Simulation summary

## InGaZnO4 (space group P2/m), vacancy of Zn next to a vacancy of Zn, Ga and Zn ordered in rows, charge -1, spin 1/2, about C1 symmetry, nucleus: O with 1 O at 1.31 Å and 1 Ga at 2.00 Å, 1.31 Å from the atom with the most spin
r2SCAN on HSE06 geometries results
e²qQ/h for ¹⁷O: -13.8 MHz
integrated spin magnetization in the atom's Voronoi volume: 0.464 electrons

## monoclinic zirconia, As atom occupying an O lattice site (AsO), charge 0, spin 1/2, on the O site with 3 Zr at a mean 2.09 Å, about C1 symmetry, nucleus: O with 4 Zr at 2.14 to 2.36 Å, 3.02 Å from the atom with the most spin
r2SCAN on HSE06 geometries results
remark: this charge is never the stable one
e²qQ/h for ¹⁷O: -0.94 MHz
integrated spin magnetization in the atom's Voronoi volume: 0.027 electrons

## monoclinic HfO2 (space group P21/c), S on O's site, charge +3, spin 1/2, on the O site with 3 Hf at a mean 2.08 Å, about C1 symmetry, nucleus: O with 4 Hf at 2.10 to 2.26 Å, 2.89 Å from the atom with the most spin
r2SCAN on HSE06 geometries results
remark: this charge is never the stable one
e²qQ/h for ¹⁷O: -0.92 MHz
integrated spin magnetization in the atom's Voronoi volume: 0.017 electrons

## alpha-quartz silica, N–P defect pair (NO–PSi), charge +1, spin 1/2, about C1 symmetry, nucleus: O with 2 Si at 1.60 to 1.62 Å, 2.7 Å from the atom with the most spin
r2SCAN on HSE06 geometries results
e²qQ/h for ¹⁷O: -4.93 MHz
integrated spin magnetization in the atom's Voronoi volume: 0.018 electrons

## monoclinic gallium oxide, N–N defect pair (NO–NO), charge -1, spin 1/2, on the O site with 3 Ga at a mean 1.87 Å and the O site with 3 Ga at a mean 1.87 Å, about C2h symmetry, nucleus: O with 4 Ga at 1.88 to 2.15 Å, 2.88 Å from the atom with the most spin, mean of 4 alike
DD-PBE0 on HSE06 geometries results
remark: this charge is never the stable one; the sign means little, as η is near 1
e²qQ/h for ¹⁷O: -2.12 MHz

## theta-Al2O3 (space group C2/m), vacancy of Al next to a vacancy of O, charge +1, spin 1, on the Al site with 4 O at a mean 1.77 Å and the O site with 3 Al at a mean 1.83 Å, about C1 symmetry, nucleus: O with 3 Al at 1.79 to 1.93 Å, 3.07 Å from the atom with the most spin
r2SCAN on HSE06 geometries results
e²qQ/h for ¹⁷O: -6.32 MHz
integrated spin magnetization in the atom's Voronoi volume: 0.469 electrons

## bixbyite indium oxide (space group Ia-3, No. 206), Ti–vacancy defect pair (TiIn–VIn), charge -1, spin 1/2, on the In site with 6 O at a mean 2.18 Å and the In site with 6 O at a mean 2.19 Å, about C1 symmetry, nucleus: O with 4 In at 2.17 to 2.25 Å, 2.72 Å from the atom with the most spin
r2SCAN on HSE06 geometries results
remark: this charge is never the stable one
e²qQ/h for ¹⁷O: 1.83 MHz
integrated spin magnetization in the atom's Voronoi volume: 0.055 electrons

## magnesium oxide (MgO), H–H defect pair (H_{i}–H_{i}), charge +1, spin 1/2, about D2h symmetry, nucleus: O with 6 Mg at 2.09 to 2.11 Å, 2.75 Å from the atom with the most spin, mean of 2 alike
r2SCAN on HSE06 geometries results
remark: this charge is never the stable one
e²qQ/h for ¹⁷O: 0.36 MHz
integrated spin magnetization in the atom's Voronoi volume: 0.011 electrons

## A-lanthanum oxide, La vacancy defect (VLa), charge -2, spin 1/2, about Cs symmetry, nucleus: O with 1 O at 2.41 Å and 6 La at 2.73 to 2.87 Å, with the most spin
r2SCAN on HSE06 geometries results
remark: this charge is never the stable one; the state is in doubt
e²qQ/h for ¹⁷O: -10.5 MHz
integrated spin magnetization in the atom's Voronoi volume: 0.617 electrons

## hafnon (hafnium silicate), P atom occupying a Si lattice site (PSi), charge 0, spin 1/2, about C2 symmetry, nucleus: O with 1 P at 1.68 Å and 2 Hf at 2.12 to 2.17 Å, 1.68 Å from the atom with the most spin, mean of 2 alike
r2SCAN on HSE06 geometries results
remark: this charge is never the stable one
e²qQ/h for ¹⁷O: -4.05 MHz
integrated spin magnetization in the atom's Voronoi volume: 0.168 electrons

## wurtzite ZnO (space group P63mc), Cu on Zn's site next to a vacancy of Zn, charge -2, spin 1/2, about Cs symmetry, nucleus: O with 4 Zn at 1.96 to 1.99 Å, 4.87 Å from the atom with the most spin, mean of 2 alike
r2SCAN on HSE06 geometries results
remark: the sign means little, as η is near 1
e²qQ/h for ¹⁷O: -0.27 MHz

## rutile TiO2 (space group P42/mnm), Cu on Ti's site, charge +2, spin 5/2, about C1 symmetry, nucleus: O with 3 Ti at 1.91 to 2.03 Å, 3.51 Å from the atom with the most spin, mean of 2 alike
r2SCAN on HSE06 geometries results
remark: a lower, rearranged state exists; the sign means little, as η is near 1
e²qQ/h for ¹⁷O: 1.07 MHz

## HfZrO4 (space group Pc), vacancy of O, polar orthorhombic phase, Hf and Zr in alternate (001) planes, charge -1, spin 1/2, on the O site with 2 Hf and 2 Zr at a mean 2.19 Å, about C1 symmetry, nucleus: O with 2 Zr at 2.01 to 2.22 Å and 1 Hf at 2.08 Å, 2.22 Å from the atom with the most spin
r2SCAN on HSE06 geometries results
e²qQ/h for ¹⁷O: 1.53 MHz
integrated spin magnetization in the atom's Voronoi volume: 0.047 electrons

## rutile GeO2 (space group P42/mnm), N on O's site, charge +2, spin 1/2, about C1 symmetry, nucleus: O with 3 Ge at 1.86 to 1.90 Å, 2.49 Å from the atom with the most spin
r2SCAN on HSE06 geometries results
remark: this charge is never the stable one
e²qQ/h for ¹⁷O: 7.60 MHz
integrated spin magnetization in the atom's Voronoi volume: 0.013 electrons

## antiferrodistortive strontium titanate, Ti vacancy defect (VTi), charge -1, spin 1/2, about C1 symmetry, nucleus: O with 1 O at 1.32 Å, 1 Ti at 2.39 Å and 4 Sr at 2.74 to 2.84 Å, 1.32 Å from the atom with the most spin
DD-PBE0 on HSE06 geometries results
remark: this charge is never the stable one; the state is in doubt; some of the distortion may be the host's own; the sign means little, as η is near 1
e²qQ/h for ¹⁷O: 14.5 MHz

## cubic yttrium oxide (space group Ia-3, No. 206), Y vacancy defect (VY), charge -2, spin 1/2, on the Y site with 6 O at a mean 2.28 Å, about C1 symmetry, nucleus: O with 3 Y at 2.29 to 2.41 Å, with the most spin
r2SCAN on HSE06 geometries results
remark: this charge is never the stable one
e²qQ/h for ¹⁷O: -14.2 MHz
integrated spin magnetization in the atom's Voronoi volume: 0.790 electrons

## β-Si3N4 (space group P63/m), Ge on Si's site next to interstitial O, charge -1, spin 1/2, about C1 symmetry, nucleus: O with 1 Si at 1.76 Å, part of the defect and with the most spin
r2SCAN on HSE06 geometries results
remark: this charge is never the stable one
e²qQ/h for ¹⁷O: -11.3 MHz
integrated spin magnetization in the atom's Voronoi volume: 0.722 electrons

## carbon (C) (space group Fd-3m, No. 227), O-vacancy complex (OC–VC), charge -1, spin 3/2, about Cs symmetry, nucleus: O with 2 C at 1.42 Å, part of the defect, 2.05 Å from the atom with the most spin
r2SCAN on HSE06 geometries results
remark: the ground state is unsure
e²qQ/h for ¹⁷O: -12.0 MHz
integrated spin magnetization in the atom's Voronoi volume: 0.130 electrons